{"compound": "bare Ge(100), with buckled dimers (p(2×2))", "system": "etch step PF3(g) → F (on 1 Ge) + PF2 (on 1 Ge) (PF3 breaking its P-F bond), 1.28 nm² cell", "method": "transition-state theory on r²SCAN+rVV10", "remark": "not checked against measurements; a higher saddle may lie on the way", "log10 of the rate of crossing the barrier in s⁻¹ (from the gas at 1 Torr, per free site, 250 °C)": 2.8, "log10 of the rate of crossing the barrier in s⁻¹ (from the gas at 1 Torr, per free site, 600 °C)": 2.5, "log10 of the rate constant of crossing the barrier in s⁻¹ (from the adsorbed state, 25 °C)": 3.0, "log10 of the rate constant of crossing the barrier in s⁻¹ (from the adsorbed state, 250 °C)": 7.2, "log10 of the rate constant of crossing the barrier in s⁻¹ (from the adsorbed state, 600 °C)": 9.4}
{"compound": "Cl/Si(001)-(2×1) with rebonded SB-type steps", "system": "reaction SiCl2(g) + Cl* → SiCl3* (insertion in a surface bond) at a surface Si atom that is rebonded to a step, in-plane supercell area 4.73 nm²", "method": "transition-state theory on rev-vdW-DF2//r²SCAN+rVV10", "remark": "not checked against measurements", "log10 of the rate of crossing the barrier in s⁻¹ (from the gas at 1 Torr, per free site, 400 °C)": 0.4, "log10 of the rate of crossing the barrier in s⁻¹ (from the gas at 1 Torr, per free site, 600 °C)": 0.6, "log10 of the rate of crossing the barrier in s⁻¹ (from the gas at 1 Torr, per free site, 800 °C)": 0.8, "log10 of the rate of crossing the barrier in s⁻¹ (from the gas at 1 Torr, per free site, 1000 °C)": 0.9, "log10 of the rate constant of crossing the barrier in s⁻¹ (from the adsorbed state, 400 °C)": 8.5, "log10 of the rate constant of crossing the barrier in s⁻¹ (from the adsorbed state, 600 °C)": 9.5}
{"compound": "non-crystalline Al₂O₃ with 7.2 F atoms per square nanometre", "system": "ligand transfer F* + SiHCl(CH3)2 → H* + SiFCl(CH3)2, which hands H to a top Al atom (originally bonded to 2 O and 2 F), 1.11 nm² slab cell", "method": "transition-state theory on rev-vdW-DF2//r²SCAN+rVV10", "remark": "r2SCAN+rVV10 missed its lab check on barriers; one patch of a glass that a learned potential made; the barrier may be largely the molecule's release from another site; the surface is metastable, as it has a lower form", "log10 of the rate of crossing the barrier in s⁻¹ (from the gas at 1 Torr, per free site, 150 °C)": -5.5, "log10 of the rate of crossing the barrier in s⁻¹ (from the gas at 1 Torr, per free site, 250 °C)": -4.4, "log10 of the rate of crossing the barrier in s⁻¹ (from the gas at 1 Torr, per free site, 350 °C)": -3.7, "log10 of the rate constant of crossing the barrier in s⁻¹ (from the adsorbed state, 150 °C)": -1.4, "log10 of the rate constant of crossing the barrier in s⁻¹ (from the adsorbed state, 250 °C)": 1.2, "log10 of the rate constant of crossing the barrier in s⁻¹ (from the adsorbed state, 350 °C)": 3.0}
{"compound": "(100)-(2×1) Si₀.₅Ge₀.₅ with one H on each dimer atom", "system": "etch step (*Ge)(*GeH)(*Si)SiH + Cl2(g) → (*Ge)(*Si)SiHCl + *GeHCl (Cl2 breaking the Si-Ge dimer bond), one Si at the site coordinated before the step to H at 1.49 Å, Si at 2.36 Å and Ge at 2.40 and 2.45 Å, 1.22 nm² simulation cell", "method": "transition-state theory on RPBE//r²SCAN+rVV10", "remark": "r2SCAN+rVV10 missed its lab check on barriers; a lower path may exist; one random arrangement of the alloy", "log10 of the rate of crossing the barrier in s⁻¹ (from the gas at 1 Torr, per free site, 25 °C)": -5.1, "log10 of the rate of crossing the barrier in s⁻¹ (from the gas at 1 Torr, per free site, 250 °C)": -1.6, "log10 of the rate of crossing the barrier in s⁻¹ (from the gas at 1 Torr, per free site, 600 °C)": 0.4}
{"compound": "low-cristobalite SiO₂(101) with 4.9 F per nm²", "system": "etch step (*O)SiF3 + CH3F(g) → *OCH3 + SiF4(g) (CH3F breaking the last Si-O back bond; once the site has reacted with 2 HF), 1.63 nm² slab cell", "method": "transition-state theory on ωB97M-V//r²SCAN+rVV10 with a CCSD(T) cluster correction", "remark": "r2SCAN+rVV10 missed its lab check on barriers", "log10 of the rate of crossing the barrier in s⁻¹ (from the gas at 1 Torr, per free site, 25 °C)": -43.3, "log10 of the rate of crossing the barrier in s⁻¹ (from the gas at 1 Torr, per free site, 250 °C)": -24.2, "log10 of the rate of crossing the barrier in s⁻¹ (from the gas at 1 Torr, per free site, 600 °C)": -13.8, "log10 of the rate constant of crossing the barrier in s⁻¹ (from the adsorbed state, 25 °C)": -38.9, "log10 of the rate constant of crossing the barrier in s⁻¹ (from the adsorbed state, 250 °C)": -17.3, "log10 of the rate constant of crossing the barrier in s⁻¹ (from the adsorbed state, 600 °C)": -5.8}
{"compound": "β-Si₃N₄ (0001) surface with NH₂ and NH densities of 6.0 and 6.0 nm⁻², respectively", "system": "reaction N-SiHCl2* + NH3 → N-SiHCl(NH2)* + HCl (co-reactant's ligand exchange; following N-H* + SiHCl3 → N-SiHCl2* + HCl; the grafted Si is bonded to one NH of the surface), in-plane supercell area 1.50 nm²", "method": "transition-state theory on HSE06-D3(BJ)//r²SCAN+rVV10", "remark": "r2SCAN+rVV10 missed its lab check on barriers; the products lie above the transition state", "log10 of the rate of crossing the barrier in s⁻¹ (from the gas at 1 Torr, per free site, 100 °C)": 1.9, "log10 of the rate of crossing the barrier in s⁻¹ (from the gas at 1 Torr, per free site, 200 °C)": 1.9, "log10 of the rate of crossing the barrier in s⁻¹ (from the gas at 1 Torr, per free site, 300 °C)": 2.0, "log10 of the rate of crossing the barrier in s⁻¹ (from the gas at 1 Torr, per free site, 400 °C)": 2.0, "log10 of the rate constant of crossing the barrier in s⁻¹ (from the adsorbed state, 100 °C)": 9.6, "log10 of the rate constant of crossing the barrier in s⁻¹ (from the adsorbed state, 200 °C)": 10.6}
{"compound": "m-HfO₂(-111) surface with mixed hydroxylation, 2.3 bridging and 2.3 terminal OH per nm²", "system": "reaction O-Hf(OMe)3* + H2O → O-Hf(OH)(OMe)2* + MeOH (co-reactant's ligand exchange; following O-H* + Hf(OMe)4 → O-Hf(OMe)3* + MeOH; the grafted Hf is bonded to two O of the surface), in-plane supercell area 1.31 nm²", "method": "transition-state theory on ωB97M-V//r²SCAN+rVV10", "remark": "r2SCAN+rVV10 missed its lab check on barriers; the barrier may be largely the molecule's release from another site; the products lie above the transition state", "log10 of the rate of crossing the barrier in s⁻¹ (from the gas at 1 Torr, per free site, 300 °C)": 3.5, "log10 of the rate of crossing the barrier in s⁻¹ (from the gas at 1 Torr, per free site, 400 °C)": 3.3, "log10 of the rate constant of crossing the barrier in s⁻¹ (from the adsorbed state, 100 °C)": -1.2, "log10 of the rate constant of crossing the barrier in s⁻¹ (from the adsorbed state, 200 °C)": 1.9, "log10 of the rate constant of crossing the barrier in s⁻¹ (from the adsorbed state, 300 °C)": 3.8, "log10 of the rate constant of crossing the barrier in s⁻¹ (from the adsorbed state, 400 °C)": 5.2}
{"compound": "GaAs(110), with one OH on each top Ga and one H on each top As", "system": "etch step *Ga + *OH + HF(g) → *Ga-F + H2O(g) (HF turning OH into H2O), 1.35 nm² slab cell", "method": "transition-state theory on RPBE//r²SCAN+rVV10", "remark": "not checked against measurements; the products lie above the transition state; the surface is metastable, as it has a lower form", "log10 of the rate of crossing the barrier in s⁻¹ (from the gas at 1 Torr, per free site, 600 °C)": 1.1, "log10 of the rate constant of crossing the barrier in s⁻¹ (from the adsorbed state, 25 °C)": 3.0, "log10 of the rate constant of crossing the barrier in s⁻¹ (from the adsorbed state, 250 °C)": 6.9, "log10 of the rate constant of crossing the barrier in s⁻¹ (from the adsorbed state, 600 °C)": 8.9}